compound  case  theory  remark  H-As distance at the transition state (a bond that the reaction forms) [Å]  C-H distance at the transition state (a bond that the reaction breaks) [Å]  As-C distance at the transition state (a bond that the reaction breaks, shorter of two) [Å]  As-C distance at the transition state (a bond that the reaction breaks, longer of two) [Å]  lower bound on the transition state's imaginary frequency [cm-1]
otherwise H-covered Si(001)-2×1, with its top layer of Ge  reaction AsHC(CH3)3* → AsH2* + CH2C(CH3)2(g) (β-hydride elimination; the group's β H atom goes to the As atom that bore the alkyl) at the two atoms of one dimer (Ge-AsHC(CH3)3 and Ge-H), 2.36 nm² cell  r²SCAN+rVV10  a structure isn't fully relaxed  1.97  1.21  2.95  3.03  119